DFT results

| formula | case | functional | remark | lower estimate of log10 of the relative uptake rate, Ru(0001) vs. Si<sub>3</sub>N<sub>4</sub>, at T = 150 °C | lower estimate of log10 of the relative uptake rate, Ru(0001) vs. Si<sub>3</sub>N<sub>4</sub>, at T = 250 °C | lower estimate of log10 of the relative uptake rate, Ru(0001) vs. Si<sub>3</sub>N<sub>4</sub>, at T = 350 °C | upper bound on log10 of the uptake-rate ratio, Ru(0001) to Si<sub>3</sub>N<sub>4</sub>, at 150 °C | upper bound on log10 of the uptake-rate ratio, Ru(0001) to Si<sub>3</sub>N<sub>4</sub>, at 250 °C | upper bound on log10 of the uptake-rate ratio, Ru(0001) to Si<sub>3</sub>N<sub>4</sub>, at 350 °C |
|---|---|---|---|---|---|---|---|---|---|
| bare Ru(0001) versus amorphous Si3N4 with 4.3 NH2 and 4.3 NH per nm² | initial uptake of tetrakis(dimethylamido)titanium after the inhibitor (dimethylamino)trimethylsilane (100 Pa; a full layer wherever it stays), precursor at 10 Pa | transition-state theory on rev-vdW-DF2//r2SCAN+rVV10 (no better than guessing on published processes) | this method missed its lab check on sticking probabilities; first steps on ideal surfaces, not a film's selectivity; one patch of a glass that a learned potential made; the limits are for a further step that takes 1 s or no time; the slab has a lower form; this approach missed its lab check on selectivity; uptake on Ru(0001) may be too high | -15.6 | -13.1 | -11.5 | -12.4 | -10.5 | -9.2 |